Mg$_{2}$Al$_{2}$Se$_{3}$Te$_{2}$ [P$\bar{3}$m1], two-dimensional crystal, 1 layer; HSE06+D3; mean nearest-neighbour (NN) spacing 2.514 angstrom; out-of-plane distance between the outermost atoms 12.89 angstrom; unit-cell edge length a 4.027 angstrom
indium gallium aluminum arsenide (InGa$_{2}$AlAs$_{4}$) [C2/m], neutral Al$_{\mathrm{Ga}}$, 32-atom cell, from the pure elements; PET-OMat-S (machine-learned potential); formation energy E$_{f}$ -0.37 eV
Sc$_{2}$GeSe$_{4}$ [I4$_{1}$/amd], Bi$_{\mathrm{Ge}}$, 1 in 4; SevenNet-0 (machine-learned potential); substitution energy 0.08 eV
Nd$_{2}$O$_{2}$S [P$\bar{3}$m1], (10$\bar{1}$1) facet, 6.0 Å film; DFT-r2SCAN (remark: doubtful: the cell isn't fully relaxed); magnetic moment 0.00 μB per atom
intermetallic Co$_{3}$Zn [R$\bar{3}$m], (10$\bar{1}$0) facet, 5.1 Å film; DFT-HSE06; calculated bandgap energy 0.00 eV
zinc aluminum oxide (ZnAl$_{4}$O$_{7}$) [C2/c], neutral Vac$_{\mathrm{O}}$ (site 2 of 4), 48-atom cell, from the pure elements; r²SCAN+rVV10 (remark: doubtful: it includes the strain energy of another functional's geometry); formation energy E$_{f}$ 6.43 eV
magnesium cadmium zinc selenide (Mg$_{2}$CdZnSe$_{4}$) [I$\bar{4}$2m]; DFT-PBEsol; volume per atom 25.6 Å3/atom
Hf2TiCN2 [P-3m1], neutral N-on-C antisite, 24-atom cell, from the pure elements; DFT-PBEsol; formation energy E$_{f}$ -2.03 eV
Y3Se2 [R-3c]; r²SCAN-L; calculated bandgap energy 0.00 eV
intermetallic Ti$_{4}$Rh$_{5}$Cu [P4/mmm]; DFT-r2SCAN; DOS near E$_{F}$ (about ±0.4 eV) 0.810 states/eV per atom
YPdTl [P31m], neutral Pd-on-Tl antisite, 27-atom cell, from the pure elements; PET-OMat-S (machine-learned potential); formation energy E$_{f}$ -0.37 eV
strontium titanium aluminum oxide (Sr$_{3}$Ti$_{2}$AlO$_{9}$) [P$\bar{3}$m1], neutral Vac$_{\mathrm{Ti}}$, 45-atom cell; DFT-PBEsol; DOS near E$_{F}$ (about ±0.4 eV) 0.661 states/eV per atom
YTi2Co3 [P4/mmm], (110) surface, 6.3 Å film; DFT-PBEsol; calculated bandgap energy 0.00 eV
niobium silicide (Nb$_{3}$Si$_{2}$) [P4/mbm]; DFT (LDA); DOS near E$_{F}$ (about ±0.4 eV) 0.607 states/eV per atom
Hf2Nb2Zn [I4/mmm]; DFT-r2SCAN; DOS near E$_{F}$ (about ±0.2 eV) 0.958 states/eV per atom
intermetallic SrNi$_{2}$Ga$_{2}$ [Fddd]; PET-OMat-S (machine-learned potential); Voigt–Reuss–Hill shear modulus 10.80 GPa; Hill-averaged Young's modulus 30.70 GPa; ν (Hill average) 0.421; isotropic aggregate V$_{P}$ 3.631 km s⁻¹; aggregate shear-wave velocity V$_{S}$ 1.338 km s⁻¹; θ$_{D}$ from elastic constants 169.6 K
chalcopyrite AgAlTe$_{2}$, Pb$_{\mathrm{Ag}}$, 1 in 8; DFT-r2SCAN; substitution energy 1.82 eV
orthorhombic MnAl$_{6}$, Si$_{\mathrm{Al}}$ (site 2 of 3), 4.17% Si; DFT-PBEsol; DOS near E$_{F}$ (about ±0.4 eV) 0.334 states/eV per atom
TeAsCl, O$_{\mathrm{Cl}}$ in a sheet, 1 in 12; DFT-r2SCAN (remark: doubtful); total spin magnetic moment of the cell 0.500 μ_B; highest spin magnetic moment among all atomic sites 0.069 μ_B
AgZnAsO$_{4}$ [I$\bar{4}$], (100) facet, 12.4 Å film; DFT-PBEsol; ionisation energy 6.56 eV
aluminum gallium tin telluride (Al$_{3}$GaSn$_{4}$Te$_{4}$) [Pm]; HSE06+D3(BJ) (remark: doubtful: the gap is so narrow that the bands may be inverted); hole conductivity effective mass (directional harmonic mean) 0.201 m_0
zirconium tantalum germanide (Zr$_{3}$Ta$_{2}$Ge$_{3}$) [P6$_{3}$/mcm], neutral Vac$_{\mathrm{Zr}}$, 32-atom cell, from the pure elements; r²SCAN+D3(BJ)-ATM+SOC; formation energy E$_{f}$ 3.29 eV
Hf2TiTaN [P4/mmm], neutral Ti-on-Ta antisite, 30-atom cell, from the pure elements; vdW-DF3-opt1 (remark: doubtful: it includes the strain energy of another functional's geometry); formation energy E$_{f}$ -0.11 eV
orthorhombic perovskite YGaO$_{3}$, Zn$_{\mathrm{Ga}}$, 1 in 8; MACE-MPA-0+D3(BJ) (machine-learned potential); substitution energy 2.29 eV
iron cobalt nickel boride (FeCoNiB$_{3}$) [Pm]; DFT-HSE06; DOS near E$_{F}$ (about ±0.4 eV) 0.219 states/eV per atom; degree of spin polarisation around E$_{F}$ -13.47 %; highest spin magnetic moment among all atomic sites 2.134 μ_B
scandium bismuth sulfide (Sc$_{3}$BiS$_{6}$) [P2$_{1}$/m], (010) facet, 5.6 Å film; DFT-PBEsol; ionisation energy 6.16 eV
intermetallic SrAg$_{2}$GaSn [Imm2], neutral Ag$_{\mathrm{Ga}}$, 25-atom cell; DFT-r2SCAN; average outward relaxation of the first-neighbor shell around the defect 0.102 angstrom; maximum displacement of a host atom from its unrelaxed position 0.176 angstrom
GaAlPSb [P-4m2], neutral Ga interstitial, 32-atom cell; DFT-r2SCAN; maximum displacement of a host atom from its unrelaxed position 0.203 angstrom
Hf3Pd2In3 [P-62m], (10-10) surface, 19.3 Å film; TASK; workfunction 3.80 eV
cuprite (Cu$_{2}$O), Te$_{\mathrm{Cu}}$, 1 in 16; DFT-HSE06 (remark: doubtful: it includes the strain energy of another functional's geometry); substitution energy 1.58 eV
hafnium selenide (HfSe) [I4$_{1}$md]; DFT-HSE06; calculated bandgap energy 0.17 eV
Ba$_{2}$SeTe [R$\bar{3}$m]; DFT-r2SCAN; calculated widest DOS gap near the Fermi level E$_{F}$ 2.049 eV; calculated gap between the highest occupied and lowest unoccupied levels 2.049 eV